Calculated properties

formula; symmetry; case; functional; remark; result
ordered Ga₀.₇₅Al₀.₂₅N; R3m, rhombohedral; +1.6% axial strain in the [112̄0] direction; PBEsol; -; lowest optical phonon at the zone centre (negative if imaginary) 101.8 cm⁻¹
zincblende Si₀.₅Ge₀.₅; F4̄3m, cubic; -; PET-MAD-S 1.6 (machine-learned potential); -; energy of formation 0.0 eV/atom
Ti₂Cd; P6₃/mmc, hexagonal; -; OFR2; -; theoretical band gap 0.0 eV
InGa₃PAs₃; R3m, rhombohedral; -; GFN1-xTB (tight binding); -; lowest optical phonon at the zone centre (negative if imaginary) 29.53 cm⁻¹
Cu6SnSb; Fm-3m; -; PET-OMat-S (machine-learned potential); -; lowest optical phonon at the zone centre (negative if imaginary) 63.66 cm⁻¹
K₂SrSnS₄; I4̄2m, tetragonal; -; r2SCAN+D3(BJ); -; volume 26 Å³/atom
Y₆SnGeC₂; Fm3̄m, cubic; -; HSE06; without LO-TO splitting; top optical phonon 505 cm-1
Ga₂AlP₂As; P3m1, trigonal; -; PBEsol; doubtful; mean electron mass 0.36 m_e
AgHg₂BSe₄; Pmn2₁, orthorhombic; -; HSE06; -; highest zone-centre vibration of the computed cell 579.3 cm⁻¹
ordered Sn₀.₁₂₅Ge₀.₆₂₅Si₀.₂₅; Cmm2, orthorhombic; -; LAK; doubtful: it includes the strain energy of another functional's geometry; energy of formation 0.1 eV/atom
CaLaPd₂As₂; P3̄m1, trigonal; -; optB88-vdW; doubtful: the average over energy may be far from the value at the Fermi level itself, and can even change the other way; density of states within about 0.2 eV of the Fermi level 0.345 states/eV per atom
B2Al4AsSb5; P3m1; -; PBEsol; without LO-TO splitting; top optical phonon 540 cm-1